Simulation summary

ZnO (wurtzite), Sc content 12.5% of cation sites, compensating cation vacancies 6.25% of cation sites, zero external stress, random alloy modelled by one Zn39Sc6O48 SQS; HSE06 hybrid DFT (remark: not checked against measurements); longitudinal bulk acoustic wave velocity along the c axis, open circuit: 5.82 km s⁻¹
wurtzite GaN with 4.17% Be and 4.17% Si on the cation sublattice, zero external stress, random alloy modelled by one Ga44Be2Si2N48 SQS; r²SCAN+rVV10 (remark: not checked against measurements); longitudinal bulk acoustic wave velocity along the c axis, open circuit: 8.33 km s⁻¹
wurtzite ZnO with Sn on 2.08% of the cation sites and compensating vacancies on 2.08% of the cation sites, stress-free, one quasi-random Zn46SnO48 cell; DFT-LDA (remark: not checked against measurements; the gap is narrow, which makes responses unsure); longitudinal bulk acoustic wave velocity along the c axis, open circuit: 6.23 km s⁻¹